Simulation summary

According to DFT-PBEsol, RbSrAu2Sb2 (P-3m1) has a phonon-limited resistivity at 300 K along the best direction of 14.25 μΩ cm, a ratio of the highest to the lowest resistivity by direction of 778.15, a phonon-limited resistivity at 77 K by Ziman's formula of 4.42 μΩ cm, a rise of the phonon-limited resistivity with temperature at 300 K of 0.35 % per K, a Drude lifetime of the electrons at 300 K of 19.1 fs and a plasma energy in PBEsol of 3.46 eV.